## Ru2CoNi (Pmmm), (110) surface, 6.3 Å film
PBE results
work function: 5.03 eV

## HfS3 (P21/m)
PET-OMat-S+D3(BJ) (machine-learned potential) results
volume: 19.8 Å³/atom

## SnGe2SeTe2 (Cm), (010) surface, 4.2 Å film
PET-OMat-S (machine-learned potential) results
surface energy: 0.15 J/m2

## MgSnAs2 (R3m)
PBE results
volume: 28.6 Å³/atom